{"formula": "Pb₇Ni₈GeI₈O₄₈", "sg": "P1", "xc": "HSE", "formation energy [eV/atom]": -0.7}